DFT results

r2SCAN meta-GGA gives intermetallic Zr2InAl2 (space group P4/mbm, no. 127) a perceptual lightness L* of 76, a CIELAB a* of 0.00, a colour coordinate b* of -1 and a CIELAB chroma C* of 1. r2SCAN meta-GGA gives Sr2InSi2 (strontium indium silicide) (space group Cmmm, no. 65) a ρλ figure of merit along the worst transport axis of 23.9 ×10⁻¹⁶ Ω m². r2SCAN+rVV10 gives CH5S (space group Cc, no. 9) a perceptual lightness L* of 66, a CIELAB a* of -7, a colour coordinate b* of 16 and a CIELAB chroma C* of 17. r2SCAN+rVV10 predicts that TlPuGeS4 (space group P-1, no. 2) has a Ge 4s PDOS per atom integrated over occupied states of 1.1, an occupied Ge 4s band centre relative to the VBM of -10.64 eV, a Ge 4p PDOS per atom integrated over occupied states of 2.2, a S 3p PDOS per atom integrated over occupied states of 4.5 and an occupied S 3p band centre relative to the VBM of -2.89 eV. HSE06 hybrid DFT predicts that Rb4Ac3PuS8 (rubidium actinium plutonium sulfide) (space group R-3m, no. 166) has a calculated energy band gap of 2.84 eV. r2SCAN+rVV10 predicts that Rb5Au3O2 (rubidium gold oxide) (space group Pbam, no. 55) has an average electron effective mass of 0.69 m₀. r2SCAN meta-GGA gives intermetallic Ni6Pt5 (space group P1, no. 1) an elastic stiffness constant C24 of 7.5 GPa, an elastic stiffness constant C25 of -14.4 GPa, an elastic stiffness constant C26 of 22.5 GPa, an elastic stiffness constant C34 of 9.4 GPa, an elastic stiffness constant C35 of 28.9 GPa and an elastic stiffness constant C36 of -11.7 GPa. r2SCAN+U predicts that HfTaVO6 (hafnium tantalum vanadium oxide) (space group P4_2nm, no. 102) has an E_hull of 25 meV per atom, a theoretical density of 8.06 g/cm3 and a heat of formation with spin-orbit effects included of -3.244 eV atom⁻¹.